Computed values

[LAK on r²SCAN geometries] amorphous InGaZnO4 (cooled at 3 K/ps), Zn atom (bonded to 4 O; 3.95 Å from the defect) at an O vacancy (charge 0; the missing O was bonded to 2 In, 1 Ga and 1 Zn; nearest metals Ga at 1.5 Å, Zn at 1.8 Å, In at 2.0 Å, In at 2.5 Å and Zn at 3.3 Å) (remark: such values missed their lab check; a learned potential made the glass): C_Q(⁶⁷Zn) = -17.0 MHz